Calculated properties

We ran HSE06 on missing O atom near the interface of amorphous Al2O3 with amorphous In3GaZn2O8 (a-In3GaZn2O8 side, 5.4 Å from interface 1, local coordination 3 In + 1 Zn) (remark: one site in one model; shallow levels aren't counted; a nearby site is lower; a lower state of another sort isn't counted; a lower structure may be missing) and found that its charge state stable throughout the band gap of amorphous In3GaZn2O8 is 2 e.
We ran TASK on missing O atom near the interface of amorphous HfO2 with amorphous In3GaZn2O8 (z = 3.4 Å into a-HfO2 (z = 0 at interface 2), bonding neighbors: 4 Hf) (remark: one site in one model; shallow levels aren't counted; a lower structure may be missing) and found that its charge state stable throughout the band gap of amorphous In3GaZn2O8 is 2 e.